Crystal; Space group; Case; Method; Calculated band-gap energy [eV]; experimental value
PtZnF6; R-3; -; HSEsol; 4.06; -
cubic BaTiO3; Pm-3m; +3.6% shear strain between [001] and [110]; MS2; 2.02; unstrained BaTiO3 (Pm-3m): band gap 3.41 eV (thermal gap from high-temperature equilibrium conductivity (above 600 C), conductivity minimum vs PO2)
spinel magnesium gallate; Fd-3m; at 1.5 GPa; DFT-LDA; 3.32; -
PtTaS2Se2; P-3m1; -1% biaxial strain in the (0001) plane; DFT-LDA; 0.00; -
TiHfN2; P3m1; +0.5% uniaxial strain along [1-100]; GGA-PBEsol; 0.00; -
Cu2NiSn; Pm; -; rSCAN; 0.00; -
KBiZr2O6; C2/m; -; HSE06@PBE; 4.09; -
AlIn2ScO6; P-6m2; -; HSEsol; 3.53; -
hexagonal rhenium diboride; P6_3/mmc; at 6 GPa; GGA-PBEsol; 0.00; -
pyrite-type zinc diselenide; -; -; HSE06 hybrid DFT; 1.66; -
Ti2ZrPb3O9; Pm; -0.5% uniaxial strain along [010]; GGA-PBE; 2.08; -
AgIn2Sr; P4/mmm; +1.5% uniaxial strain along [100]; GGA-PBE; 0.00; -